First-principles data

DD-r2SCAN gives Ag on Si's site in alpha-quartz SiO2 (P3221) (in its lowest form at each charge) (remark: the supercell may bias an open shell's anisotropy; not checked against measurements) a slope of the formation energy with tensile biaxial strain in the (001) plane (charge 0) of -85 meV/%, a slope of the formation energy with tensile strain under uniaxial stress along [100] (charge 0, minimum over orientations) of -67 meV/% and a slope of the formation energy with tensile strain under uniaxial stress along [100] (charge 0, maximum over orientations) of -7 meV/%.

PBEsol gives the Al adatom on Al-terminated fluorite AuAl2(111) (bulk-truncated surface, most stable termination) (remark: the same calculation in r2SCAN missed its lab check on pure metals' adatoms; this ideal face wouldn't be stable in equilibrium) a migration barrier of 0.81 eV.

one-shot HSE06 on r2SCAN+rVV10 orbitals and geometries predicts that a slab model of the orthorhombic Pca21 ZrO$_2$ (001) surface (free-standing, 6 cation layers) (polar axis [001], 1 H$_2$O added to each side of the 27 Å² surface cell, positive and negative refer to the as-cut polarization) (remark: the same calculation in r2SCAN+rVV10 missed its lab check; the film left that phase as it relaxed, and what it became depends on the search; rough, as the bare film leaves this phase) has an energy change from the bare film (per H2O taken up, negative if favorable) of -1.704 eV.

ωB97M-V//ωB97X-D3(BJ) gives the gas-phase dissociation CrO2Cl(NH2)⁻ → CrO2(NH2)⁻ + Cl (remark: not checked against measurements; unsure, as CCSD(T) disagrees; the double hybrid and the other functionals disagree) a dissociation energy at 0 K of 3.68 eV.